Cs<sub>4</sub>O<sub>4</sub>Os (No. 87) was studied in DFT-HSE06, where its sizes of the largest moments within atomic spheres (Os) equals 0.86 μB and its sizes of the largest moments within atomic spheres (O) equals 0.13 μB.
Within DFT-r2SCAN, ordered KLi<sub>2</sub>Sb<sub>0.5</sub>P<sub>0.5</sub> (No. 25) is found to have a distance to the next valence band of 0.64 eV.